DFT results

Ba2NbN3 [C2/c], (001) surface, 13.1 Å film
functional: r2SCAN
calculated band gap: 2.19 eV

Hf3Ti2TaN6 [C2/m], (010) surface, 14.0 Å film
functional: r²SCAN+SOC
calculated band gap: 0.00 eV

Ni3Sb(100) surface [I4/mmm, #139], 5.5 Å film
functional: LDA
calculated band gap: 0.00 eV

KICl2 [P63/mmc], (11-20) surface, 7.5 Å film
functional: LDA
calculated band gap: 1.79 eV

Sc5RhIn4 [P4/mmm], (101) surface, 12.5 Å film
functional: r2SCAN
calculated band gap: 0.00 eV

IrB3(11-20) surface [P-6m2, #187], 7.3 Å film
functional: HSE06
calculated band gap: 0.00 eV

Mg4Pt2Ga3 [C2/m], (110) surface, 8.1 Å film
functional: PBEsol
calculated band gap: 0.00 eV

Al2O3 [P63/mmc], (10-10) surface, 10.5 Å film
functional: sX-LDA
calculated band gap: 3.92 eV
expt.: bulk Al2O3 (sapphire, R-3c): band gap = 9.0 eV (300 K)

Zr2AuAl2(100) surface [P4/mbm, #127], 9.8 Å film
functional: r²SCAN+SOC
calculated band gap: 0.00 eV

MgBrAt [C2/m], sheet, 1 layer
functional: optPBE-vdW
calculated band gap: 2.98 eV

anatase TiO2(101) surface, 7.0 Å film
functional: HSE12s
calculated band gap: 4.81 eV
expt.: bulk TiO2 (anatase, I41/amd): band gap = 3.23 eV

IrPt7Ni2 [Cm]
functional: PBEsol
calculated band gap: 0.00 eV